Calculated properties

an O vacancy filled by one H in amorphous In-Ga-Zn oxide, In:Ga:Zn atomic ratio 4:1:1 (Fermi level at the conduction band minimum, against ½O2 and ½H2) was studied in r²SCAN (remark: a learned potential made the glass; not checked against measurements), where its standard deviation over sites of the formation energy (charge +1) equals 0.37 eV.
Within DD-PBE0, low-density amorphous InGaZnO₄ (4.75 g/cm³) with one O atom replaced by F (Fermi level at the conduction band minimum, against ½F2 and ½O2) (remark: a learned potential made the glass; not checked against measurements) is found to have a standard deviation over sites of the formation energy (charge +1) of 0.30 eV.
Within DD-PBE0, a substitutional nitrogen impurity (N_O) in amorphous In-Ga-Zn-O of composition In:Ga:Zn = 2:3:1 (Fermi level at the conduction band minimum, against ½N2 and ½O2) (remark: a learned potential made the glass; not checked against measurements, and a related check on crystals missed) is found to have a standard deviation over sites of the formation energy (charge +1) of 0.47 eV and a standard deviation over sites of the formation energy (charge -1) of 0.17 eV.
Within HSE, interstitial H in amorphous In-Ga-Zn oxide (In:Ga:Zn = 2:1:1) (Fermi level at the conduction band minimum, against ½H2) (remark: a learned potential made the glass; not checked against measurements; some of its traps are shallow in r2SCAN, and may ionise in a larger cell) is found to have a standard deviation over sites of the formation energy (charge -1) of 0.44 eV.
interstitial H in amorphous In-Ga-Zn oxide (In:Ga:Zn = 1:3:6) (Fermi level at the conduction band minimum, against ½H2) was studied in HISS (remark: a learned potential made the glass; not checked against measurements), where its standard deviation over sites of the formation energy (charge +1) equals 0.25 eV and its standard deviation over sites of the formation energy (charge -1, counting only the hydride at -1) equals 0.39 eV.
an O vacancy with one H inside, in amorphous InZnO (cation ratio In:Zn = 5:1) (Fermi level at the conduction band minimum, against ½O2 and ½H2) was studied in r²SCAN (remark: a learned potential made the glass; not checked against measurements), where its standard deviation over sites of the formation energy (charge +1) equals 0.31 eV.
Within HISS, a substitutional fluorine impurity (F_O) in amorphous In₂O₃ (Fermi level at the conduction band minimum, against ½F2 and ½O2) (remark: a learned potential made the glass; not checked against measurements; some sites trap no further electrons) is found to have a standard deviation over sites of the formation energy (charge +1) of 0.38 eV.
oxygen interstitial in a-Ga₂O₃ (Fermi level at the conduction band minimum, against ½O2) was studied in HSE (remark: a learned potential made the glass; not checked against measurements, and a related check on crystals missed), where its standard deviation over sites of the formation energy (charge 0) equals 0.26 eV and its standard deviation over sites of the formation energy (charge -2) equals 0.40 eV.